Calculated properties

| crystal | case | theory | remark | result |
|---|---|---|---|---|
| α-cristobalite SiO$_2$(101) surface with 4.9 single silanol groups per nm² | band of the antisymmetric C-H stretch of CH3 bonded to N (the higher in wavenumber of 2 such; 2 modes per cell) at the reacting site after the step O-Mo(NMe2)3* → O-MoH(NMe2)2* + MeN=CH2 (earlier: Mo(NMe2)4 binds at O-H and loses NMe2 as HNMe2), cell covering 1.6 square nanometres | r2SCAN+rVV10 | the product may have lower forms | average length of the stretching bonds 1.090 Å; longitudinal interatomic force constant (Cartesian IFC) of the bond 30.6 eV/Å² |
| gas-phase dissociative electron attachment e⁻ + MnCp(CO)2(NH3) → Mn(CO)2(NH3)⁻ + Cp | - | B2GP-PLYP-D3(BJ)//ωB97X-D3(BJ) | not checked against measurements; the double hybrid and the other functionals disagree; a ground state's spin is unsure | thermochemical reaction threshold ΔE(0 K) 4.98 eV |
| single Ir adatom on monolayer h-BN under 1.5% of biaxial tension | - | PBEsol | the same calculation in r2SCAN+rVV10 missed its lab check on metal adatoms; functionals disagree on its spin | ΔE$_{ads}$ from the free atom (negative = exothermic) -1.752 eV |
| Si0.5Ge0.5(100)-(2×1), with one H on each dimer atom, then modified (added O: 3.3 per nm²) | recoil ejection of O from the surface, kick along the outward normal to the O atom, which has 2 O-Si bonds to the surface and lies 1.36 Å below the highest atom, 1.22 nm² cell at 0 K, one trajectory after a recoil of 12.35 eV | r2SCAN molecular dynamics | - | kinetic energy of the oxygen atom's motion normal to the surface at 58.73 fs into the trajectory 0.58 eV; kinetic energy of the oxygen atom's motion normal to the surface at 80.17 fs into the trajectory 0.47 eV |